Computed values

r2SCAN+rVV10 predicts that Ag2GeS3 in Cc has a bulk modulus of 43 GPa.
r²SCAN gives MoCrAl3Si (molybdenum chromium aluminum silicide) in Pc a bulk modulus of 129 GPa.
r²SCAN predicts that Mg3Te2I2 in R-3m has a formation enthalpy of -1.09 eV atom⁻¹.
r2SCAN+rVV10, with faces that a learned potential relaxed and DFT didn't predicts that Cu7S (copper sulfide) in P4/nmm has an E_f (5 nm NP, from slabs relaxed by MLIP, not DFT) of 0.044 eV atom⁻¹.
r2SCAN+rVV10 gives BaTeSe2 in P-421m a magnetization M of 0.00 Bohr magnetons per atom.
r²SCAN predicts that Ac2TiO5 (actinium titanium oxide) in Pnma has a D_calc of 7.24 g/cm^3, a formation energy with respect to competing phases of 42 meV/atom and an E_coh of 6.85 eV atom⁻¹.
r²SCAN gives NdNi4Si (neodymium nickel silicide) in Cmmm a D_calc of 8.15 g/cm^3, a formation energy with respect to competing phases of -37 meV/atom and a density of states at the Fermi level of 0.64 per eV per atom.
r2SCAN+rVV10 gives Ni2GeAs in R-3m a magnetization M of 0.00 Bohr magnetons per atom.
r²SCAN predicts that HfNb3Se2 in Cm has a magnetization M of 0.00 Bohr magnetons per atom.
r²SCAN predicts that Rb2Si4O9 in P63/m (remark: without LO-TO splitting) has a highest-frequency Γ mode without LO–TO splitting of 1207 cm⁻¹.
r²SCAN gives Sr2Nb2O5N in P4/nbm a shear elastic modulus of 103 GPa and a modulus of elasticity of 261 GPa.
r2SCAN+rVV10 predicts that AgSO3 in P321 has a shear elastic modulus of 8 GPa and a modulus of elasticity of 23 GPa.